Simulation summary

PBEsol predicts that calcium iridium oxide (CaIrO4) (space group P2_1/c) has a polycrystalline longitudinal elastic wave velocity vl of 5.526 km/s, a polycrystalline transverse sound velocity of 2.981 km/s and a θD from the mean sound velocity of 438.1 K.

HISS gives GeRu2SiZr (space group I4mm) a polycrystalline longitudinal elastic wave velocity vl of 6.318 km/s, a polycrystalline transverse sound velocity of 3.329 km/s and a θD from the mean sound velocity of 442.8 K.

PBEsol gives intermetallic MnIr2Ni6 (space group P-1) (remark: not the ground state) a polycrystalline longitudinal elastic wave velocity vl of 5.572 km/s, a polycrystalline transverse sound velocity of 2.971 km/s and a θD from the mean sound velocity of 439.0 K.

PBEsol gives gallium aluminum antimonide (GaAlSb2) (space group Pmn2_1) a polycrystalline longitudinal elastic wave velocity vl of 4.345 km/s, a polycrystalline transverse sound velocity of 2.462 km/s and a θD from the mean sound velocity of 265.8 K.

vdW-DF gives inverse perovskite Ba3OPb (space group Pm-3m) a polycrystalline longitudinal elastic wave velocity vl of 3.381 km/s, a polycrystalline transverse sound velocity of 2.025 km/s and a θD from the mean sound velocity of 203.6 K.

PBEsol predicts that Ta3Mo3C5N (space group P2) has a polycrystalline longitudinal elastic wave velocity vl of 7.268 km/s, a polycrystalline transverse sound velocity of 4.202 km/s and a θD from the mean sound velocity of 631.7 K.

PBEsol gives Ge2O12SiZn6 (space group P1) a polycrystalline longitudinal elastic wave velocity vl of 5.918 km/s, a polycrystalline transverse sound velocity of 2.559 km/s and a θD from the mean sound velocity of 366.0 K.

EAM (force field) predicts that gamma′-trinickel aluminide has a polycrystalline longitudinal elastic wave velocity vl of 4.976 km/s, a polycrystalline transverse sound velocity of 2.501 km/s and a θD from the mean sound velocity of 363.6 K. When it is measured, the Debye temperature is 360 K (X-ray diffraction).

r2SCAN gives BeCd3Te4 (space group P-43m) a polycrystalline longitudinal elastic wave velocity vl of 3.501 km/s, a polycrystalline transverse sound velocity of 1.794 km/s and a θD from the mean sound velocity of 189.1 K.

MACE-MPA-0 (machine-learned potential) gives MgZrRhZn (space group F-43m) a polycrystalline longitudinal elastic wave velocity vl of 4.894 km/s, a polycrystalline transverse sound velocity of 2.543 km/s and a θD from the mean sound velocity of 327.5 K.

MACE-MPA-0 (machine-learned potential) predicts that As3Sc4Se (space group Pm-3m) has a polycrystalline longitudinal elastic wave velocity vl of 5.787 km/s, a polycrystalline transverse sound velocity of 3.506 km/s and a θD from the mean sound velocity of 421.5 K.

r2SCAN predicts that Ca3Cl3P (space group Pm-3m) has a polycrystalline longitudinal elastic wave velocity vl of 6.001 km/s, a polycrystalline transverse sound velocity of 3.588 km/s and a θD from the mean sound velocity of 397.7 K.

PBEsol predicts that Ti2PdSiGe (space group Pmc21) has a polycrystalline longitudinal elastic wave velocity vl of 6.499 km/s, a polycrystalline transverse sound velocity of 3.710 km/s and a θD from the mean sound velocity of 498.4 K.

PBEsol predicts that Cr12SnSi3 (space group Fm-3) has a polycrystalline longitudinal elastic wave velocity vl of 7.759 km/s, a polycrystalline transverse sound velocity of 4.441 km/s and a θD from the mean sound velocity of 647.5 K.

rVV10 gives S3Sn2Te5W2 (space group P1) a polycrystalline longitudinal elastic wave velocity vl of 2.472 km/s, a polycrystalline transverse sound velocity of 1.237 km/s and a θD from the mean sound velocity of 136.2 K.

r2SCAN gives GaSiGe2C3N (space group Pm) a polycrystalline longitudinal elastic wave velocity vl of 8.746 km/s, a polycrystalline transverse sound velocity of 5.425 km/s and a θD from the mean sound velocity of 791.9 K.